DFT results

compound  space group  theory  result  observed
Na3LiW2Mo4Se8  P-1, triclinic  r²SCAN  magnetization M 0.0 μB/atom  -
Bi2W2O9  Pbcn  HSE06  theoretical VBM–CBM gap 3.6 eV  Bi2W2O9 (aurivillius-like): band gap 3.0 eV
ThSiTe  I4/mmm  r2SCAN+rVV10  ρ_calc 8.08 g/cm^3; E_hull (compound itself excluded from the hull) 30 meV atom⁻¹; E_coh per atom 5.58 eV/atom; electronic density of states at the Fermi level N(EF) 0.20 per eV per atom  ThSiTe (tetragonal): density 8.07 g/cm³ (powder, calculated from X-ray cell)
Y4Ni3Ge  Pmm2, orthorhombic  r²SCAN  ρ_calc 5.99 g/cm^3; E_hull (compound itself excluded from the hull) 39 meV atom⁻¹; E_coh per atom 4.82 eV/atom; electronic density of states at the Fermi level N(EF) 0.72 per eV per atom  -